Simulation summary

Al2PAs (R3m)
functional: GW (G0W0@PBE)
calculated band gap: 2.05 eV